Crystal  Symmetry  Case  Theory  Remark  Result
Mo2RuCu  P4mm  -  GGA-PBEsol  -  c13 200.1 GPa; c33 421.6 GPa; c44 47.58 GPa; Poisson's ratio (Voigt–Reuss–Hill average) 0.390; longitudinal sound speed in the polycrystalline material 5.731 km s⁻¹; isotropic aggregate VS 2.438 km s⁻¹
orthorhombic calcium titanium trioxide  -  Co_Ca defect, 1 in 8  HSE  doubtful: it includes the strain energy of another functional's geometry  ΔE_sub 4.16 eV
NbMoWPt2Si6  Cm  -  r²SCAN  -  average distance between Mo and its 10 nearest neighbours 2.695 Å; average distance between W and its 10 nearest neighbours 2.686 Å
Zr2Rh2Au  P4/mbm  -  HISS  -  theoretical band gap Eg 0.00 eV
La5NS4  R-3m  (11-20) surface, 4.0 Å film  r²SCAN  -  surface energy per unit area 1.01 J m-2
Nb4GaC2P (11-20)  P-6m2  8.0 Å film  optB88-vdW  -  average DOS within approximately ±0.2 eV of the Fermi level 0.660 states/eV per atom
LaHg2Zn  Fm-3m  Cd_Zn defect, 1 in 8  r²SCAN  -  length of lattice vector a 7.289 Å; mean dopant-site bond length (CN = 8) 3.179 Å; lattice volume change on a per-atom basis 0.565 %
Zr2VAl3  R-3m  neutral Zr_V defect, 24-atom cell  GGA-PBEsol  -  average DOS within approximately ±0.4 eV of the Fermi level 0.861 states/eV per atom
ScPd7Ga2  I4/mmm  (100) surface, 8.0 Å film  HISS  -  average DOS within approximately ±0.2 eV of the Fermi level 0.239 states/eV per atom
Ca3Ir2B (100)  C2/c  4.5 Å film  HSE  -  theoretical band gap Eg 0.00 eV
YPdAuIn  F-43m  neutral Au_Pd defect, 32-atom cell  HSE  -  average DOS within approximately ±0.4 eV of the Fermi level 0.412 states/eV per atom
ordered Ga0.6Al0.4P0.8Sb0.2 (11-20)  R3m  5.9 Å film  MACE-MPA-0 (machine-learned potential)  -  surface energy per unit area 0.64 J m-2
K2AuAgO4  Amm2  -  DD-RSH-CAM  -  theoretical widest DOS gap near the Fermi level EF 4.374 eV; theoretical HOMO-LUMO gap 4.374 eV
TaVSi2As2  P4mm  -  optB88-vdW  -  average DOS within approximately ±0.4 eV of the Fermi level 0.279 states/eV per atom
Ge4Si3  Cm  Al substituting for Ge (site 6 of 8), 1 in 24  GGA-PBEsol  doubtful  ΔE_sub 0.37 eV
Sr2RuH6  Fm-3m  -  GGA-PBEsol  -  formation enthalpy -0.65 eV/atom